Compound  System  Method  Remark  Result
decomposition of surface-bound CH2NH to surface-bound CH2 and NH on aluminum-terminated Al3Ta(110)  -  harmonic transition-state theory on RPBE//rev-vdW-DF2  -  log10 k_f(200 °C) in s⁻¹ 5.0; log10 k_f(300 °C) in s⁻¹ 6.5; log10 k_f(400 °C) in s⁻¹ 7.6; log10 of the backward rate constant in site⁻¹ s⁻¹ at 300 °C and unit coverages -2.6; common logarithm of the reaction probability per molecule striking the surface from the gas at 300 °C -4.9
hydrogenation of hfac* by HCOOH* to hfacH* and HCOO* on Rh(111)  Hhfac: hexafluoroacetylacetone (enol), hfac: hexafluoroacetylacetonate  harmonic transition-state theory on r2SCAN+rVV10//rev-vdW-DF2  the same calculation in rev-vdW-DF2 missed its lab check on barriers; a lower minimum lies just before the saddle; the slab's lower magnetic state isn't used  log10 of the forward rate constant in site⁻¹ s⁻¹ at 200 °C and unit coverages 13.0; log10 of the forward rate constant in site⁻¹ s⁻¹ at 300 °C and unit coverages 13.1; log10 of the forward rate constant in site⁻¹ s⁻¹ at 400 °C and unit coverages 13.1
step with initial state cyclo[C(C(C)(CH3))CHCHC(CH3)CHCH]* and final state cyclo[C(C(C)(CH3))CHCHC(CH2)CHCH]* + H* on Ru (0001)  -  harmonic transition-state theory on rev-vdW-DF2  this method missed its lab check on barriers  log10 k_f(200 °C) in s⁻¹ 8.1; log10 k_f(300 °C) in s⁻¹ 8.9; log10 k_f(400 °C) in s⁻¹ 9.4; log10 of the backward rate constant in site⁻¹ s⁻¹ at 300 °C and unit coverages 5.6
the reaction SiH3OH* → SiH3* + OH* on Mo(321)  -  harmonic transition-state theory on RPBE//rev-vdW-DF2  it probably has a faster way to split  log10 k_f(200 °C) in s⁻¹ 7.5; log10 k_f(300 °C) in s⁻¹ 8.4; log10 k_f(400 °C) in s⁻¹ 9.1; log10 of the backward rate constant in site⁻¹ s⁻¹ at 300 °C and unit coverages -2.6; common logarithm of the reaction probability per molecule striking the surface from the gas at 300 °C 0.0
the reaction CH3OH* → CH2OH* + H* on Si-terminated C49-TiSi2(021) (axes a < c < b)  -  harmonic transition-state theory on RPBE//rev-vdW-DF2  -  log10 k_f(200 °C) in s⁻¹ -4.4; log10 k_f(300 °C) in s⁻¹ -1.6; log10 k_f(400 °C) in s⁻¹ 0.3; log10 of the backward rate constant in site⁻¹ s⁻¹ at 300 °C and unit coverages -3.2; common logarithm of the reaction probability per molecule striking the surface from the gas at 300 °C -17.4
CH3CH(ads) → CH2CH(ads) + H(ads) on ε-TaN(10-11) (N termination)  -  harmonic transition-state theory on optB88-vdW//rev-vdW-DF2  the same calculation in rev-vdW-DF2 missed its lab check on barriers; the barrier may be too low, as DFT didn't follow the whole path  log10 k_f(200 °C) in s⁻¹ 7.6; log10 k_f(300 °C) in s⁻¹ 8.5; log10 k_f(400 °C) in s⁻¹ 9.1; log10 of the backward rate constant in site⁻¹ s⁻¹ at 300 °C and unit coverages 2.4
the reaction W((CH3)3CN)(N(CH3)2)2* → W(N(CH3)2)2* + (CH3)3CN* on Si-terminated tetragonal WSi2(112)  -  harmonic transition-state theory on rev-vdW-DF2  this method missed its lab check on barriers  log10 k_f(200 °C) in s⁻¹ 0.9; log10 k_f(300 °C) in s⁻¹ 3.0; log10 k_f(400 °C) in s⁻¹ 4.5; log10 of the backward rate constant in site⁻¹ s⁻¹ at 300 °C and unit coverages 0.2
the reaction AlH(CH2CHCH2)* → Al(CH2CHCH2)* + H* on Al/Ni-terminated NiAl(110)  -  harmonic transition-state theory on rev-vdW-DF2  this method missed its lab check on barriers  log10 k_f(200 °C) in s⁻¹ 12.4; log10 k_f(300 °C) in s⁻¹ 12.6; log10 k_f(400 °C) in s⁻¹ 12.7; log10 of the backward rate constant in site⁻¹ s⁻¹ at 300 °C and unit coverages 11.3
F transfer from Al(N(CH3)2)3F* to the Al/Rh-terminated RhAl(110) surface to give Al(N(CH3)2)3* and F*  -  harmonic transition-state theory on optB88-vdW//rev-vdW-DF2  the same calculation in rev-vdW-DF2 missed its lab check on barriers  log10 k_f(200 °C) in s⁻¹ 4.9; log10 k_f(300 °C) in s⁻¹ 6.5; log10 k_f(400 °C) in s⁻¹ 7.7; log10 of the backward rate constant in site⁻¹ s⁻¹ at 300 °C and unit coverages 6.8
Co(CO)(NO)(ads) → Co(CO)(ads) + NO(ads) on Co(0001)  -  harmonic transition-state theory on RPBE//rev-vdW-DF2  a ligand is bound by another atom than usual  log10 k_f(200 °C) in s⁻¹ 11.1; log10 k_f(300 °C) in s⁻¹ 11.5; log10 k_f(400 °C) in s⁻¹ 11.8
surface reaction Al(C2H5)2Br_ads → Al(C2H5)2_ads + Br_ads on Al3Sc(111), Al/Sc termination  -  harmonic transition-state theory on rev-vdW-DF2  this method missed its lab check on barriers; an earlier saddle may be higher; no saddle was found on the path  log10 k_f(200 °C) in s⁻¹ 13.0; log10 k_f(300 °C) in s⁻¹ 13.1; log10 k_f(400 °C) in s⁻¹ 13.1; log10 of the backward rate constant in site⁻¹ s⁻¹ at 300 °C and unit coverages 11.8; common logarithm of the reaction probability per molecule striking the surface from the gas at 300 °C 0.0
dissociation of adsorbed CNH into CN* and H* on Al-terminated Al3Ti(110)  -  harmonic transition-state theory on optB88-vdW//rev-vdW-DF2  the same calculation in rev-vdW-DF2 missed its lab check on barriers  log10 k_f(200 °C) in s⁻¹ 3.8; log10 k_f(300 °C) in s⁻¹ 5.5; log10 k_f(400 °C) in s⁻¹ 6.7; log10 of the backward rate constant in site⁻¹ s⁻¹ at 300 °C and unit coverages 3.1
the reaction Ni(iPr-amd)2* → Ni(iPr-amd)* + iPr-amd* on Ni/Si-terminated NiSi(111)  iPr-amd: N,N'-diisopropylacetamidinate  harmonic transition-state theory on RPBE//rev-vdW-DF2  the barrier may be far too high, as the path may not begin at the reactant's lowest pose  log10 k_f(200 °C) in s⁻¹ 1.8; log10 k_f(300 °C) in s⁻¹ 3.6; log10 k_f(400 °C) in s⁻¹ 4.9; log10 of the backward rate constant in site⁻¹ s⁻¹ at 300 °C and unit coverages -23.4; common logarithm of the reaction probability per molecule striking the surface from the gas at 300 °C -17.7
N2_ad → 2 N_ad on Ir(211)  -  harmonic transition-state theory on rev-vdW-DF2  this method missed its lab check on barriers; a much lower path may exist  log10 k_f(200 °C) in s⁻¹ -3.9; log10 k_f(300 °C) in s⁻¹ -1.3; log10 k_f(400 °C) in s⁻¹ 0.6; log10 of the backward rate constant in site⁻¹ s⁻¹ at 300 °C and unit coverages -3.0; common logarithm of the reaction probability per molecule striking the surface from the gas at 300 °C -8.3
the reaction AlH2(CH3)* → AlH2* + CH3* on Al-terminated RuAl(100)  -  harmonic transition-state theory on optB88-vdW//rev-vdW-DF2  the same calculation in rev-vdW-DF2 missed its lab check on barriers  log10 k_f(200 °C) in s⁻¹ 0.4; log10 k_f(300 °C) in s⁻¹ 2.5; log10 k_f(400 °C) in s⁻¹ 4.0; log10 of the backward rate constant in site⁻¹ s⁻¹ at 300 °C and unit coverages 5.6; common logarithm of the reaction probability per molecule striking the surface from the gas at 300 °C 0.0
the reaction SiHF2* → SiHF* + F* on Si-terminated PtSi(011) (axes b < a < c)  -  harmonic transition-state theory on r2SCAN+rVV10//rev-vdW-DF2  the same calculation in rev-vdW-DF2 missed its lab check on barriers  log10 k_f(200 °C) in s⁻¹ 5.4; log10 k_f(300 °C) in s⁻¹ 6.6; log10 k_f(400 °C) in s⁻¹ 7.4; log10 of the backward rate constant in site⁻¹ s⁻¹ at 300 °C and unit coverages 5.2
elementary step SiH4* → SiH3* + H* on the Ni-terminated (100) surface of δ-Ni2Si (axes b < a < c)  -  harmonic transition-state theory on RPBE//rev-vdW-DF2  -  log10 k_f(200 °C) in s⁻¹ 13.0; log10 k_f(300 °C) in s⁻¹ 13.0; log10 k_f(400 °C) in s⁻¹ 13.0; log10 of the backward rate constant in site⁻¹ s⁻¹ at 300 °C and unit coverages 9.9; common logarithm of the reaction probability per molecule striking the surface from the gas at 300 °C 0.0
CH3CHNCH3* → CH3CNCH3* + H* on Cu(111)  -  harmonic transition-state theory on r2SCAN+rVV10//rev-vdW-DF2  the same calculation in rev-vdW-DF2 missed its lab check on barriers  log10 k_f(200 °C) in s⁻¹ 4.8; log10 k_f(300 °C) in s⁻¹ 6.2; log10 k_f(400 °C) in s⁻¹ 7.2; log10 of the backward rate constant in site⁻¹ s⁻¹ at 300 °C and unit coverages 6.6; common logarithm of the reaction probability per molecule striking the surface from the gas at 300 °C -2.3
formation of MoO* and H2O* from MoO(OH)* and H* on Si-terminated MoSi2(10-11) (hexagonal phase)  -  harmonic transition-state theory on optB88-vdW//rev-vdW-DF2  the same calculation in rev-vdW-DF2 missed its lab check on barriers; the barrier may be far too high, as the path may not begin at the reactant's lowest pose; only an estimate, as no saddle converged  log10 of the forward rate constant in site⁻¹ s⁻¹ at 200 °C and unit coverages -9.9; log10 of the forward rate constant in site⁻¹ s⁻¹ at 300 °C and unit coverages -5.3; log10 of the forward rate constant in site⁻¹ s⁻¹ at 400 °C and unit coverages -2.1; log10 of the backward rate constant in site⁻¹ s⁻¹ at 300 °C and unit coverages 7.7
dissociation step c-CH(SiI3)CHCHCHCH(ad) → c-C5H5(ad) + SiI3(ad) on the Si-terminated (011) facet of IrSi (axis convention b < a < c)  -  harmonic transition-state theory on rev-vdW-DF2  this method missed its lab check on barriers  log10 k_f(200 °C) in s⁻¹ 3.8; log10 k_f(300 °C) in s⁻¹ 5.7; log10 k_f(400 °C) in s⁻¹ 7.0; log10 of the backward rate constant in site⁻¹ s⁻¹ at 300 °C and unit coverages -5.0; common logarithm of the reaction probability per molecule striking the surface from the gas at 300 °C 0.0
Ir(CH2CHCH2)* dissociation to Ir* + CH2CHCH2* over Al/Ir-terminated IrAl(110)  -  harmonic transition-state theory on rev-vdW-DF2  this method missed its lab check on barriers; DFT didn't follow the whole path  log10 k_f(200 °C) in s⁻¹ -2.5; log10 k_f(300 °C) in s⁻¹ 0.1; log10 k_f(400 °C) in s⁻¹ 2.0; log10 of the backward rate constant in site⁻¹ s⁻¹ at 300 °C and unit coverages 5.3
Cp(ads) → cyclo[CCHCHCHCH](ads) + H(ads) on the Si-terminated (111) surface of NiSi2  -  harmonic transition-state theory on optB88-vdW//rev-vdW-DF2  the same calculation in rev-vdW-DF2 missed its lab check on barriers  log10 k_f(200 °C) in s⁻¹ -1.8; log10 k_f(300 °C) in s⁻¹ 0.6; log10 k_f(400 °C) in s⁻¹ 2.3; log10 of the backward rate constant in site⁻¹ s⁻¹ at 300 °C and unit coverages 2.0
SiCl2CH3* → SiClCH3* + Cl* on Ni(111)  -  harmonic transition-state theory on r2SCAN+rVV10//rev-vdW-DF2  the same calculation in rev-vdW-DF2 missed its lab check on barriers  log10 k_f(200 °C) in s⁻¹ 11.4; log10 k_f(300 °C) in s⁻¹ 11.6; log10 k_f(400 °C) in s⁻¹ 11.8; log10 of the backward rate constant in site⁻¹ s⁻¹ at 300 °C and unit coverages 6.1